{"formula": "VPt", "sg": "Pm3̄m, no. 221", "xc": "r²SCAN+SOC", "total magnetic moment per atom [μB/atom]": 1.27}
{"formula": "FePd2Cu", "sg": "P4/mmm", "case": "-0.75% uniaxial strain along [001]", "xc": "r²SCAN+rVV10", "total magnetic moment per atom [μB/atom]": 0.94}